## titanium disilicide (Fddd), free-standing (010) nanofilm (thickness 1.24 nm), shortest axis: a, longest axis: c, atomic layers: 18, termination: Si on both faces (cut 0.72 Å above the next Ti layer), top-face adsorbate: ordered O, coverage: 4.9 atoms/nm², temperature: 300 K, transport direction: [100]
RPBE on rescaled r2SCAN geometries results
remark: not checked against measurements
width-normalized ballistic conductance at ΔEF = -0.2 eV: 8.58 G₀/nm
width-normalized ballistic conductance at ΔEF = -0.1 eV: 8.83 G₀/nm
width-normalized ballistic conductance at ΔEF = +0.1 eV: 7.75 G₀/nm
width-normalized ballistic conductance at ΔEF = +0.2 eV: 6.75 G₀/nm

## tantalum phosphide (I4_1md), free-standing (100) nanofilm (thickness 1.83 nm), 11 atomic layers thick, [010] transport direction, T = 300 K
r2SCAN results
remark: not checked against measurements; magnetic here, unlike the bulk, perhaps spuriously; functionals differ widely on its moments; very sensitive to the Fermi level
width-normalized ballistic conductance at ΔEF = -0.2 eV: 6.66 G₀/nm
width-normalized ballistic conductance at ΔEF = -0.1 eV: 5.76 G₀/nm
width-normalized ballistic conductance at ΔEF = +0.1 eV: 3.54 G₀/nm
width-normalized ballistic conductance at ΔEF = +0.2 eV: 4.16 G₀/nm

## rhenium (P6_3/mmc), free-standing (10-10) nanofilm (thickness 0.48 nm), 4 atomic layers, both surfaces Re-terminated and cleaved 0.80 Å above the next layer, T = 300 K, transport along [1-210]
PBEsol on rescaled r2SCAN geometries results
remark: not checked against measurements
ballistic conductance divided by width (Gb/W): 9.46 G₀/nm
area-specific ballistic conductance G_bal/A: 1.54 ×10¹⁵ S/m²
ballistic conductance per unit area normalised by its bulk value: 1.33
ratio of electrical conductivity to that of the bulk for a common constant relaxation time: 1.27

## TaN (Fm-3m), free-standing 1.32 nm thick (100) film, 6 atomic layers, 300 K, current along [011]
PBEsol + non-self-consistent spin-orbit coupling on rescaled r2SCAN geometries results
remark: not checked against measurements
width-normalized ballistic conductance at ΔEF = -0.2 eV: 21.1 G₀/nm
width-normalized ballistic conductance at ΔEF = -0.1 eV: 21.2 G₀/nm
width-normalized ballistic conductance at ΔEF = +0.1 eV: 20.3 G₀/nm
width-normalized ballistic conductance at ΔEF = +0.2 eV: 20.2 G₀/nm

## nickel monosilicide (Pnma), free-standing (100) nanofilm (thickness 1.28 nm), 20 atomic layers, Si termination top and bottom, bulk-truncated d12(Si–Ni) = 0.87 Å, ordered F adatoms (5.4 nm⁻²) on the top face only, 300 K, I ∥ [010]
RPBE on rescaled r2SCAN geometries results
remark: not checked against measurements
width-normalized ballistic conductance at ΔEF = -0.2 eV: 9.23 G₀/nm
width-normalized ballistic conductance at ΔEF = -0.1 eV: 9.19 G₀/nm
width-normalized ballistic conductance at ΔEF = +0.1 eV: 7.99 G₀/nm
width-normalized ballistic conductance at ΔEF = +0.2 eV: 8.32 G₀/nm

## molybdenum phosphide (P-6m2), free-standing (11-20) nanofilm (thickness 1.13 nm), slab of 7 atomic layers, ordered F adlayer (5.6 atoms/nm²) on the top surface, 300 K, transport along [0001]
r2SCAN results
remark: not checked against measurements; magnetic here, unlike the bulk, perhaps spuriously; functionals differ widely on its moments
width-normalized ballistic conductance at ΔEF = -0.2 eV: 8.08 G₀/nm
width-normalized ballistic conductance at ΔEF = -0.1 eV: 7.43 G₀/nm
width-normalized ballistic conductance at ΔEF = +0.1 eV: 7.46 G₀/nm
width-normalized ballistic conductance at ΔEF = +0.2 eV: 8.01 G₀/nm